Al2Se3 in No. 164 by HSE06@PBE → calculated direct gap E_g,dir 1.900 eV; vs measured: Al2Se3 (defect wurtzite, P63mc): band gap = 3.1 eV (300 K)
AuBr, two-dimensional structure, uniaxially strained in-plane by +6%, normal to a shortest lattice vector, remaining dimensions unchanged by HSEsol → calculated direct gap E_g,dir 3.150 eV
ordered Mg0.5Zn0.5SnO3 in No. 146, at a pressure of 2 GPa by HSE06@PBE → calculated direct gap E_g,dir 3.956 eV
WGeO4 in No. 52 by r²SCAN → calculated direct gap E_g,dir 1.435 eV
zinc-blende BeSe in F-43m by GW (G₀W₀@PBE) → calculated direct gap E_g,dir 5.822 eV; vs measured: smallest direct gap = 5.5 eV (zincblende, direct gap at zone centre)
TiCl4 in No. 13, with the lattice vectors of HfCl4 by vdW-DF-cx → calculated direct gap E_g,dir 2.487 eV
CuAu-ordered GaP0.5As0.5 by GW (G₀W₀@PBE) → calculated direct gap E_g,dir 1.538 eV; vs measured: GaP0.5As0.5 (alloy, F-43m): smallest direct gap = 2.04 eV (polycrystal, 1e+17 carriers per cm³, 300 K, electroreflectance)
MoSTe, two-dimensional structure by HSE → calculated direct gap E_g,dir 0.698 eV